m-HfO2, Hf vacancy complexed with H in an interstitial position (V_Hf–H_i) by r2SCAN -> metastable (-/2-) double acceptor level above the valence band 1.10 eV, metastable (2-/3-) triple acceptor level above the valence band 0.82 eV